Calculated properties

r2SCAN+rVV10 predicts that the reaction AsH3(g) → AsH2* + H* (dissociative adsorption) at two bonded surface atoms (bare Ge and bare Ge) on otherwise H-covered Ge(110) (1.36 nm² cell) has a r(As-Ge), bond formed, in the product geometry of 2.45 Å and a r(H-Ge), bond formed, in the product geometry of 1.54 Å.
r²SCAN predicts that nickel solute at the Σ5 (210)[001] coincidence-site-lattice symmetric tilt boundary in bcc molybdenum (one solute atom per 0.89 nm²) (remark: this method missed its lab check) has a lowest segregation energy, referenced to a substitutional site in bulk Mo (negative values favour segregation) of -1.54 eV.
transition-state theory on rev-vdW-DF2//r2SCAN+rVV10 predicts that the reaction Hf(NMe2)4 → C8H23HfN4* + H* (by C-H scission, on the surface's metal atoms; Hf(NMe2)4 = tetrakis(dimethylamido)hafnium) on bare TiN(100) (1.16 nm² cell, gas at 10 Pa) (remark: this method missed its lab check on sticking probabilities; assumes that the H is carried off; crowded by its periodic images) has a log10 of the net turnover frequency in s⁻¹ at 150 °C, neglecting competing reactions of 2.0, a log10 of the net turnover frequency in s⁻¹ at 250 °C, neglecting competing reactions of 3.7, a log10 of the net turnover frequency in s⁻¹ at 350 °C, neglecting competing reactions of 4.0 and a log10 of the net turnover frequency in s⁻¹ at 450 °C, neglecting competing reactions of 3.4.
PBEsol gives tetragonal HfO$_2$ (P42/nmc) whose O sites are 3.12% vacant, uncompensated (clamped to the polar phase's (111) plane at -2% biaxial strain, in its own lowest orientation, Hf32O62 cell) (remark: not checked against measurements; the tetragonal cell is distorted, and is tetragonal only on average) a shortest pseudocubic lattice parameter of 5.091 Å, an intermediate edge length of the pseudocubic cell of 5.092 Å and a longest pseudocubic lattice constant of 5.242 Å.
HSE06 predicts that a substitutional nitrogen impurity (N_O) in amorphous In-Ga-Zn-O of composition In:Ga:Zn = 1:4:1 (at an O site originally bonded to Ga at 1.82 Å, Ga at 1.83 Å, Zn at 2.02 Å) (remark: a learned potential made the glass; not checked against measurements, and a related check on crystals missed; the RPA puts such levels lower in energy; one site in one model; includes a lasting rearrangement of the glass) has a (+1/-1) transition level below the conduction band of 0.91 eV.
PBE0-D3(BJ)/SMD//B3LYP-D4 gives HF-mediated Si–N bond breaking with H$_3$O⁺ participation in the SiF$_3$-NH$_2$ cluster model of SiN_x in aqueous media (3 further explicit waters, etchant at 1 mol/L, its parts already together, a second alternative to the lowest path found, associative path) (remark: this method missed its lab check; rough, as a constrained structure stands in for a saddle; ωB97M-V's Si-N barriers are far below those from measured etch rates) a Gibbs free energy barrier at 25 °C (largest rise from the reactants or any preceding minimum) of 75.6 kJ mol⁻¹.
r2SCAN+rVV10 predicts that polar orthorhombic ZrO$_2$ (space group 29) with cation-site Yb at 12.5% and compensating O vacancies on 3.12% of the O sublattice (stress-free, one quasi-random Zr28Yb4O62 cell) (remark: not checked against measurements) has an average ion-clamped dielectric constant ε$_∞$ of 4.88.
r2SCAN+rVV10//rev-vdW-DF2 gives adsorbed TaBr$_5$ + adsorbed H → adsorbed TaBr$_4$ + adsorbed HBr on Al-terminated Al$_3$Ta(110) (remark: the same calculation in rev-vdW-DF2 missed its lab check; close to its periodic image, so may depend on the cell's size; probably too high; only an estimate, as no saddle converged) an activation barrier with respect to the separately adsorbed reactants of 0.52 eV.
LAK on r2SCAN geometries predicts that rhombohedral InGaZnO$_4$ (R3m) with Si substituting for 11.1% of the In (1.4×10²¹ dopants per cm³) (crystal with Ga and Zn in separate layers, periodic array of neutral dopants, at the undoped r2SCAN lattice, no spin-orbit coupling) (remark: the same calculation in HSE06 missed its lab check) has a BM shift (undoped host, RBA, same electron density n) of 1.323 eV, a Drude effective mass of the dopant-free host with as many conduction electrons, modelled with rigid bands of 0.466 m0 and an unscreened plasmon energy of the undoped host at matched electron density in the rigid-band approximation (RBA) of 2.01 eV.
PBEsol on r2SCAN+rVV10 geometries predicts that rutile TiO2 ((100) film clamped to the lattice of RuO2, space group Pnn2, the ideal rutile cell's axes) (remark: this method missed its lab check) has an electronic dielectric constant along a of 7.57, an optical dielectric constant along the b axis of 7.38 and a c-axis electronic dielectric constant of 7.87.
transition-state theory with Eckart tunneling on ωB97M-V//ωB97X-D3(BJ) predicts that the gas-phase protolysis Ir(acac)(cod) + N2H4 → Ir(NH2NH)(cod) + Hacac (Hacac: acetylacetone (enol), acac: acetylacetonate, cod: 1,5-cyclooctadiene) (remark: this method missed its lab check on rates) has a log10 P$_{rxn}$ (per collision, T = 100 °C, high-pressure limit) of -16.7, a log10 P$_{rxn}$ (per collision, T = 200 °C, high-pressure limit) of -14.3, a log10 P$_{rxn}$ (per collision, T = 300 °C, high-pressure limit) of -12.8 and a log10 P$_{rxn}$ (per collision, T = 400 °C, high-pressure limit) of -11.6.
PBE0-D3(BJ)/SMD//B3LYP-D4 predicts that the aqueous cleavage of the In-O bond of In(OH)2(H2O)-OSi(OH)3 (a cluster model of a silicate of In) by water (3 further explicit waters, in pure water, hydrolysis) (remark: this method missed its lab check; includes the metal's uptake of water; the metal may hold too few waters; forms with a further bridge, which can be much lower, were left out) has a Gibbs free energy of the reactant complex relative to the separated reactants at 25 °C of -26.7 kJ mol⁻¹, a Gibbs energy of the activated complex for indium–oxygen bond rupture minus that of the isolated reactants at 25 °C of 5.0 kJ mol⁻¹ and a ΔG(separated reactants → product complex) at 25 °C of -15.4 kJ mol⁻¹.